Calculated properties

Compound; Case; Functional; Remark; Segregation energy from an interstitial site in bulk Cu (negative if bound) (most stable site) [eV]
O at the fcc Cu Σ27(115)[1-10] symmetric tilt grain boundary; one impurity atom per 1.00 nm²; DFT (PBEsol); the same calculation in r2SCAN missed its lab check; -0.81